rutile tin(IV) oxide, complex of an Al dopant on a Sn site and an Al dopant on a Sn site (Al_Sn–Al_Sn), charge -1, spin 1/2, about Cs symmetry, nucleus: Sn with 6 O at 2.04 to 2.21 Å, 2.21 Å from the atom with the most spin by PBEsol on HSE06 geometries (remark: the isotropic part lacks core polarization) -> isotropic ¹¹⁹Sn hyperfine coupling constant A_iso 193 MHz, axial component b of the tin-119 hyperfine tensor (A∥ = A_iso + 2b) 5.96 MHz